| Compound | Case | Functional | Remark | Result |
|---|---|---|---|---|
| silyl-transfer reaction SiF4 + Si2H6 → SiH3SiF3 + SiH3F in the gas phase | - | r²SCAN-D4//ωB97X-D3(BJ) | not checked against measurements | enthalpy of reaction at 298 K 33.2 kJ/mol |
| amorphous In-Ga-Zn oxide (In:Ga:Zn = 2:1:2) | Zn atom (bonded to 4 O; 1.97 Å from the defect) at an O vacancy (charge 0; the missing O was bonded to 2 Ga and 1 Zn; nearest metals Ga at 1.4 Å, Ga at 1.7 Å, Zn at 2.0 Å, Zn at 3.0 Å and In at 3.2 Å) | r2SCAN | such values missed their lab check; a learned potential made the glass | electric quadrupole interaction constant C_Q(⁶⁷Zn) 17.2 MHz; η (EFG) 0.75 |
| perovskite CaTiO3 with 1 Y for Ti and 1 Nb for Ti in 8 formula units | lowest arrangement found, stress-free, space group P1 | PBEsol | not checked against measurements | min. optical phonon freq. at Γ (40 atoms/cell, no NAC) 58 cm-1; highest Γ-point optical phonon frequency (40-atom cell, without LO-TO splitting) 801 cm-1 |
| gas-phase dissociation ZrCl2(OEt)⁺ → ZrCl(OEt) + Cl⁺ | - | ωB97M-V//ωB97X-D3(BJ) | not checked against measurements; a ground state's spin is unsure | D(0 K) 11.33 eV |